Within r2SCAN+rVV10, a free-standing HfO2 slab (parent phase: non-polar orthorhombic Pbcn, orientation: (010), cation layers: 6) (indexed on a 4.9 × 5.7 × 5.2 Å cell, with 2 H2O taken up on each face per 25 Å² cell) (remark: not checked against measurements; it may have no barrier to the lower form; only metastable) is found to have a surface stress along the cell's 4.90 Å edge (positive if tensile) of 1.33 N/m, a surface stress perpendicular to the cell's 4.90 Å edge (positive if tensile) of -0.69 N/m and a magnitude of the shear surface stress along the cell's 4.90 Å edge of 0.15 N/m.